Computed values

According to B3LYP-D4/C-PCM with no outer waters, [Pb(C3H4N2)(OH)(H2O)2]⁺(aq) (seesaw, singlet, ligand bound by 1 ring N, protonated at ring N; ligand, in any protonation state: imidazole) has a largest harmonic vibrational wave number ν̃ of 3833 1/cm.

At the B3LYP-D4/C-PCM with no outer waters level, aqueous-phase [Ce(HO2)2(OH)(H2O)4] (roughly square antiprismatic, doublet, ligand bound by 2 O and 1 OH, protonated at O and coordinated O; ligand, in any protonation state: peroxide) shows a largest harmonic vibrational wave number ν̃ of 3847 1/cm.

According to B3LYP-D4/C-PCM with no outer waters, aqueous-phase [Ce(OH)3(H2O)3] (distorted octahedral, S = 1/2) has a largest harmonic vibrational wave number ν̃ of 3869 1/cm.

At the B3LYP-D4/C-PCM with no outer waters level, the aqueous [MoF7]⁻ ion (capped octahedral, singlet) shows a largest harmonic vibrational wave number ν̃ of 661 1/cm.

At the B3LYP-D4/C-PCM with no outer waters level, aqueous-phase [Mg(C4H4O6)(H2O)5] (octahedral, singlet, ligand bound by 1 carboxyl O, protonated at alcohol O ×2; ligand, in any protonation state: L-tartrate) shows a largest harmonic vibrational wave number ν̃ of 3840 1/cm.

At the B3LYP-D4/C-PCM with no outer waters level, [MnF(H2O)5]⁺(aq) (sextet state, octahedral geometry) shows a largest harmonic vibrational wave number ν̃ of 3834 1/cm.

According to B3LYP-D4/C-PCM with no outer waters, aqueous-phase [Ti(OH)4(H2O)2] (distorted octahedral singlet complex) has a largest harmonic vibrational wave number ν̃ of 3840 1/cm.

At the B3LYP-D4/C-PCM with no outer waters level, aqueous-phase [CrO2(H3SiO4)(OH)] (tetrahedral, singlet, ligand bound by 1 O, protonated at O ×3; ligand, in any protonation state: silicate) shows a largest harmonic vibrational wave number ν̃ of 3809 1/cm.